First-principles data

## cleavage of the CF2Br–H bond in gas-phase CHF2Br
B2GP-PLYP-D3(BJ)//ωB97X-D3(BJ) results
remark: not checked against measurements
dissociation energy at 0 K: 4.17 eV

## cleavage of the HSCH2CH2S–H bond in gas-phase HSCH2CH2SH, parent molecule: 1,2-ethanedithiol
B2GP-PLYP-D3(BJ)//ωB97X-D3(BJ) results
remark: not checked against measurements
dissociation energy at 0 K: 3.57 eV

## separation of gas-phase Au(C2H4) into neutral Au and C2H4 fragments
r2SCAN-D4//ωB97X-D3(BJ) results
remark: not checked against measurements
dissociation energy at 0 K: 0.81 eV

## cleavage of the LuF–F bond in gas-phase LuF2
B2GP-PLYP-D3(BJ)//ωB97X-D3(BJ) results
remark: not checked against measurements
dissociation energy at 0 K: 5.76 eV

## gas-phase dissociation TiCl2(NEt2) → TiCl2 + NEt2
PBE0-D3(BJ)//ωB97X-D3(BJ) results
remark: not checked against measurements
dissociation energy at 0 K: 3.35 eV

## removal of CO from gaseous W(CO)3(NH3) to leave W(CO)2(NH3)
ωB97M-V//ωB97X-D3(BJ) results
remark: not checked against measurements; far from the other functionals
dissociation energy at 0 K: 2.70 eV

## removal of H2O from gaseous InH2(OH2) to leave InH2
CCSD(T)//ωB97X-D3(BJ) results
remark: not checked against measurements
dissociation energy at 0 K: 0.34 eV

## gas-phase dissociation SeMe(iPr) → SeMe + iPr
B2GP-PLYP-D3(BJ)//ωB97X-D3(BJ) results
remark: not checked against measurements
dissociation energy at 0 K: 2.46 eV

## cleavage of the BF2(OH2)–F bond in gas-phase BF3(OH2)
ωB97M-V//ωB97X-D3(BJ) results
remark: not checked against measurements
dissociation energy at 0 K: 7.44 eV

## the gas-phase dissociation NHSiMe3 → SiMe3 + NH, parent molecule: trimethylsilylaminyl radical
PBE0-D3(BJ)//ωB97X-D3(BJ) results
remark: not checked against measurements
dissociation energy at 0 K: 3.82 eV

## the gas-phase dissociation ScCl2(NCO) → ScCl(NCO) + Cl
ωB97M-V//ωB97X-D3(BJ) results
remark: not checked against measurements
dissociation energy at 0 K: 5.19 eV

## the gas-phase dissociation InMe2(SH) → InMe2 + SH
PBE0-D3(BJ)//ωB97X-D3(BJ) results
remark: not checked against measurements
dissociation energy at 0 K: 3.36 eV